interstitial O near the interface of amorphous HfO2 on amorphous In2O3, 3.0 Å into the amorphous HfO2 from interface 2, bonded to 3 Hf + 1 O at charge 0, bonded to 3 Hf at charge -2 / r²SCAN (remark: one site in one model; a metastable level in HSE06; the same calculation in HSE06 missed its lab check) / (-1/-2) charge transition level above the a-In<sub>2</sub>O<sub>3</sub> VBM: 0.89 eV